{"formula": "C5 Cu1 Fe1 N6 O1", "sg": "I4mm", "case": "biaxially strained by +1.2% in the (001) plane", "xc": "r2SCAN+rVV10", "magnetic moment [μB/atom]": 0.1}
{"formula": "rocksalt hafnium nitride", "xc": "vdW-DF-cx", "density of states within about 0.4 eV of the Fermi level [states/eV per atom]": 0.291, "highest zone-centre vibration of the computed cell [cm⁻¹]": 512.7}